[r2SCAN] In5As2Sb3 [R-3m]: mean density of states in a window of roughly ±0.2 eV centred on E_F = 0.548 states/eV per atom
[PBEsol+SOC] CuCaSb2 [P4/nmm]: mean density of states in a window of roughly ±0.2 eV centred on E_F = 0.454 states/eV per atom
[LDA] InWCl6 [F-43m]: mean density of states in a window of roughly ±0.2 eV centred on E_F = 0.776 states/eV per atom
[PBEsol] Ce4Pt3GeIn2 [Amm2] (remark: doubtful: the average over energy may be far from the value at the Fermi level itself, and can even change the other way): mean density of states in a window of roughly ±0.2 eV centred on E_F = 1.902 states/eV per atom
[r2SCAN] Ta5Mo [Cmmm], at 8 GPa: mean density of states in a window of roughly ±0.2 eV centred on E_F = 1.042 states/eV per atom
[HSE06] WPtS4 [R-3m], at the lattice parameters of PtWSe4: mean density of states in a window of roughly ±0.2 eV centred on E_F = 0.177 states/eV per atom
[BEEF-vdW] Mn6SiGeC2 [I-42m], +3% biaxial strain in the (001) plane: mean density of states in a window of roughly ±0.2 eV centred on E_F = 0.685 states/eV per atom, spin polarisation near the Fermi level = -11.80 %, maximum spin magnetic moment on a single atom = 2.786 μB
[HSE06+D3(BJ)] ReVSe4 [Cm], at 4 GPa: mean density of states in a window of roughly ±0.2 eV centred on E_F = 0.224 states/eV per atom
[r2SCAN] GaAlCoY [Cmc2_1]: mean density of states in a window of roughly ±0.2 eV centred on E_F = 0.723 states/eV per atom, Voigt–Reuss–Hill shear modulus = 48.92 GPa, VRH-averaged elastic modulus E = 125.9 GPa, ν (Hill average) = 0.286, polycrystalline longitudinal elastic wave velocity v_l = 5.288 km s⁻¹, v_t (polycrystal) = 2.893 km s⁻¹
[PBEsol] IrPtNi3Al5 [P4mm], +1.2% biaxial strain in the (001) plane: mean density of states in a window of roughly ±0.2 eV centred on E_F = 0.348 states/eV per atom, strain energy = 1.827 meV atom⁻¹, mean in-plane stress (negative in compression) = 2.199 GPa
[HISS+SOC] Al5PdY [P4/mmm], uniaxial strain ε = +0.5% along [100]: mean density of states in a window of roughly ±0.2 eV centred on E_F = 0.258 states/eV per atom
[AM05] A15 PtCr3: mean density of states in a window of roughly ±0.2 eV centred on E_F = 1.414 states/eV per atom
[PBEsol] simple cubic barium bismuthate: mean density of states in a window of roughly ±0.2 eV centred on E_F = 0.162 states/eV per atom, ΔE relative to C2/m = 32.49 meV atom⁻¹
[HSE06+D3(BJ)] technetium hexafluoride (TcF6) [R-3] (remark: doubtful: a missing or small moment may come from starting with too little spin, or none): mean density of states in a window of roughly ±0.2 eV centred on E_F = 0.700 states/eV per atom
[HLE17] L10 CuAu: mean density of states in a window of roughly ±0.2 eV centred on E_F = 0.258 states/eV per atom, mean Fermi velocity ⟨v_F⟩ = 13.46 10⁵ m/s
[SG4] PbPt8 [I4/mmm]: mean density of states in a window of roughly ±0.2 eV centred on E_F = 1.078 states/eV per atom